At the HSE level, boron replacing silicon neighboring nitrogen replacing oxygen in alpha-quartz SiO$_{2}$ (charge state -1, total spin 1/2, approximate point group C1) shows a total boron spin population of 0.00 electrons, a total nitrogen spin population of 0.87 electrons, a total oxygen spin population of 0.10 electrons and a total silicon spin population of 0.03 electrons.

At the r²SCAN level, an O atom (bonded to 1 Ga and 2 Zn; to 1 In, 1 Ga and 2 Zn without the defect; 3.54 Å from the defect) at an O vacancy (charge +2; the missing O was bonded to 3 In and 1 Zn; nearest metals In at 2.1 Å, In at 2.2 Å, Zn at 2.4 Å, In at 2.8 Å and Zn at 3.5 Å) in amorphous In-Ga-Zn-O (In:Ga:Zn = 1:1:2) (remark: such values missed their lab check; a learned potential made the glass; includes a lasting rearrangement of the glass) shows a ¹⁷O quadrupolar coupling constant C_Q of 4.61 MHz and an electric-field-gradient (EFG) asymmetry η of 0.80.

According to LAK + Landauer transport, the fcc Au bicrystal boundary of Σ3 asymmetric tilt type, (110)∥(114), tilt axis [1$\bar{1}$0] (remark: the same calculation in r2SCAN missed its lab check) has an area-specific resistance of 0.137 fΩ m², a mean electron reflection probability for incidence from the (110) grain of 12.2 %, a mean electron reflection probability for incidence from the (114) grain of 9.51 % and a Landauer G/A of 0.7952 ×10¹⁵ S/m².

According to LAK on r²SCAN geometries, a Ga atom (bonded to 4 O at 1.83 to 1.88 Å) (the higher in coupling of 2 such) in amorphous In-Ga-Zn-O (In:Ga:Zn = 1:2:1) (melt-quench model no. 4, without defects) (remark: such values missed their lab check; a learned potential made the glass) has a NQCC C_Q for Ga-71 of 14.7 MHz.

According to r²SCAN, near-interfacial V_In defect containing 2 added H atoms, a-HfO$_{2}$ on a-In$_{3}$GaZn$_{2}$O$_{8}$ (a-In$_{3}$GaZn$_{2}$O$_{8}$ side of interface 1, d = 3.2 Å) (remark: one site in one model; one charge is only metastable; the glass itself may hold the carrier; the passivant doesn't stay bonded at the defect; includes a wider rearrangement of the stack; the same calculation in HSE06 missed its lab check) has a trap energy E$_{T}$ − E$_{V}$ for the +2/+1 transition, with respect to the a-In$_{3}$GaZn$_{2}$O$_{8}$ valence band of -0.29 eV.

At the DD-RSH-CAM level, interstitial Ti in diamond cubic Si [Fd-3m] (remark: a lower state may be missing; this method missed its lab check) shows a q$_{min}$ (lowest stable charge state) of 0.00 e.

According to rev-vdW-DF2, SiF$_{3}$CH$_{3}$ adsorbate on NiSi$_{2}$(111), Si-terminated (remark: this method missed its lab check) has a surface binding energy of the adsorbate, E$_{b}$ (negative if bound) of -0.27 eV and an energy of formation from CH$_{4}$(g), SiH$_{4}$(g), HF(g) and H$_{2}$(g) of -4.13 eV.

According to HSE06 (relaxed in HSE06), F interstitial in an amorphous Ga-Zn mixed oxide (Ga:Zn = 1:5 by moles of metal) (site where it relaxes to a fluoride ion in charge state -1, F coordinated to two Zn atoms at 1.95 and 2.08 Å, E$_{F}$ at the CBM, relative to ½F$_{2}$) (remark: a learned potential made the glass; not checked against measurements; one site in one model) has a formation energy of the defect in the -1 charge state of -3.87 eV.

At the r²SCAN level, C at the Mo(001)/TiN(001) coincidence interface (area per solute 0.79 nm², supercell with 8:9 surface cells, rotation angle 45°, in-plane strains in TiN of -0.7% and -0.7%) (remark: this method missed its lab check; an idealized interface, with no sites tried inside the TiN) shows a Rice-Wang strengthening energy per solute atom (positive = strengthening, negative = embrittling), solute remaining on the Mo surface of -0.54 eV and a change in work of separation per unit area (solute on the Mo fracture surface) of -0.11 J m-2.

According to r²SCAN+rVV10, an N atom (in C3H8N; bonded to 2 C, and to Hf of the surface) of the adsorbed product of the step Hf(NEtMe)4 → Hf(NEtMe)3* + NEtMe* on bare monoclinic HfO2(-111) (coverage 0.76 per nm²) (remark: the product may have lower forms) has a shortest N–C bond length of 1.45 Å, a longest N-C bond distance of 1.46 Å, a N–Hf bond length to the surface of 2.07 Å and a height relative to the topmost heavy atom of the surface before adsorption of 1.3 Å.

At the r²SCAN+rVV10 level, the reaction H(g) + NH2* → NH* + H2(g) (abstraction by a radical) at a surface Si atom on otherwise H-covered 4H-SiC(11$\bar{2}$0) (with an H-terminated C neighbour, 1.07 nm² supercell) shows a R(H-H) in the transition-state geometry, new bond of 0.87 Å, a d(N–H) at the TS (bond cleaved) of 1.36 Å and a lower bound on ν$_{imag}$ at the transition state of 1023 cm⁻¹.

According to transition-state theory on rev-vdW-DF2//r²SCAN+rVV10, the reaction O-H* + Hf(OtBu)4 → O-Hf(OtBu)3* + tBuOH (Hf(OtBu)4 = tetrakis(tert-butoxo)hafnium) on amorphous Ta2O5 with 4.7 OH per nm² (1.27 nm² cell, gas at 10 Pa) (remark: not checked against measurements; one patch of a glass that a learned potential made; the slab has a lower form) has an Arrhenius activation energy of the gaseous product's desorption step, 250 °C of 0.74 eV and a log10 k$_{des}$ (k$_{des}$ in s⁻¹) for the gaseous product at 250 °C of 12.0.